Computed values

Compound; Case; Method; Result
reactant complex of the gas-phase abstraction Ir(Me-amd)(CO)2 + NH2 → Ir(CH3NC(CH2)NCH3)(CO)2 + NH3; "doublet; Me-amd: N,N'-dimethylacetamidinate"; ωB97X-D3(BJ); "scissile C–H bond distance 1.10 angstrom; bond order (Mayer) of the C–H bond broken on going from reactants to products 0.93; separation of the nitrogen and hydrogen atoms between which the reaction forms a bond 2.79 angstrom; bond order (Mayer) of the N–H bond formed on going from reactants to products 0.00"
product complex of the gas-phase abstraction Co(tmeda)Cl2 + O → Co(CH3N(CH2)CH2CH2N(CH3)CH3)Cl2 + OH; "quartet; tmeda: tetramethylethylenediamine"; ωB97X-D3(BJ); "scissile C–H bond distance 3.58 angstrom; bond order (Mayer) of the C–H bond broken on going from reactants to products 0.00; separation of the oxygen and hydrogen atoms between which the reaction forms a bond 0.96 angstrom; bond order (Mayer) of the O–H bond formed on going from reactants to products 0.98"
gas-phase abstraction from Ti(CH₃)Cl₃ by NH₂ to form Ti(CH₂)Cl₃ and NH₃; -; ωB97X-D3(BJ); "reacting C-H bond length in reactant 1 1.10 angstrom; Mayer bond order (MBO) of the reactive C–H bond in the first reactant 0.91; Hirshfeld charge q_Ti in reactant 1 0.45 e; Hirshfeld charge q_C in reactant 1 -0.24 e"
reactant complex of the gas-phase abstraction Ni(dmap)2 + CH3 → Ni(CH3N(CH3)CH2C(CH3)O)(dmap) + CH4; "doublet; dmap: 1-dimethylamino-2-propoxide"; ωB97X-D3(BJ); "scissile C–H bond distance 1.11 angstrom; bond order (Mayer) of the C–H bond broken on going from reactants to products 0.89; separation of the carbon and hydrogen atoms between which the reaction forms a bond 3.00 angstrom; bond order (Mayer) of the C–H bond formed on going from reactants to products 0.00"
transition state of the gas-phase abstraction Ir(Me-amd)(CO)2 + O → Ir(CH3NC(CH2)NCH3)(CO)2 + OH; "triplet path; Me-amd: N,N'-dimethylacetamidinate"; ωB97X-D3(BJ); "breaking C–H bond length 1.37 angstrom; MBO(C–H) for the breaking bond 0.49; bond-forming O···H distance 1.20 angstrom; O–H Mayer bond order (forming bond) 0.49"
reactant complex of the gas-phase abstraction Rh(Me-amd)(CO)2 + O → Rh(CH3NC(CH2)NCH3)(CO)2 + OH; "triplet; Me-amd: N,N'-dimethylacetamidinate"; ωB97X-D3(BJ); "scissile C–H bond distance 1.10 angstrom; bond order (Mayer) of the C–H bond broken on going from reactants to products 0.93; separation of the oxygen and hydrogen atoms between which the reaction forms a bond 3.25 angstrom; bond order (Mayer) of the O–H bond formed on going from reactants to products 0.00"
abstraction In(CH₃)₃(g) + F(g) → In(CH₂)(CH₃)₂(g) + HF(g); -; ωB97X-D3(BJ); "reacting C-H bond length in reactant 1 1.10 angstrom; Mayer bond order (MBO) of the reactive C–H bond in the first reactant 0.95; Hirshfeld charge q_In in reactant 1 0.60 e; reaction-centre C charge in the first reactant by Hirshfeld partitioning -0.31 e"
reactant complex of the gas-phase abstraction MoO2(acac)2 + OH → MoO2(CH3C(O)CHC(CH2)O)(acac) + H2O; "doublet; acac: acetylacetonate"; ωB97X-D3(BJ); "scissile C–H bond distance 1.10 angstrom; bond order (Mayer) of the C–H bond broken on going from reactants to products 0.94; separation of the oxygen and hydrogen atoms between which the reaction forms a bond 3.01 angstrom; bond order (Mayer) of the O–H bond formed on going from reactants to products 0.00"
the transition state of the gas-phase abstraction Ir(EtCp)(CO)2 + O → Ir(cyclo[C(CHCH3)CHCHCHCH])(CO)2 + OH; triplet path; ωB97X-D3(BJ); "breaking C–H bond length 1.29 angstrom; MBO(C–H) for the breaking bond 0.54; bond-forming O···H distance 1.22 angstrom; O–H Mayer bond order (forming bond) 0.46"
reactant complex of the gas-phase abstraction Rh(EtCp)(chd) + Br → Rh(cyclo[C(CH2CH2)CHCHCHCH])(chd) + HBr; "doublet; chd: 1,3-cyclohexadiene"; ωB97X-D3(BJ); "scissile C–H bond distance 1.10 angstrom; bond order (Mayer) of the C–H bond broken on going from reactants to products 0.96; separation of the bromine and hydrogen atoms between which the reaction forms a bond 3.16 angstrom; bond order (Mayer) of the Br–H bond formed on going from reactants to products 0.00"
reactant complex of the gas-phase abstraction Cu(Me-amd) + Cl → Cu(CH3NC(CH2)NCH3) + HCl; "doublet; Me-amd: N,N'-dimethylacetamidinate"; ωB97X-D3(BJ); "scissile C–H bond distance 1.10 angstrom; bond order (Mayer) of the C–H bond broken on going from reactants to products 0.94; separation of the chlorine and hydrogen atoms between which the reaction forms a bond 6.05 angstrom; bond order (Mayer) of the Cl–H bond formed on going from reactants to products 0.00"
gas-phase reaction Ir(Me-amd)(CO)₂ + Cl → Ir(CH₃NC(CH₂)NCH₃)(CO)₂ + HCl; Me-amd: N,N'-dimethylacetamidinate; ωB97X-D3(BJ); "reacting C-H bond length in reactant 1 1.10 angstrom; Mayer bond order (MBO) of the reactive C–H bond in the first reactant 0.94; Hirshfeld charge q_Ir in reactant 1 0.06 e; reaction-centre C charge in the first reactant by Hirshfeld partitioning -0.10 e"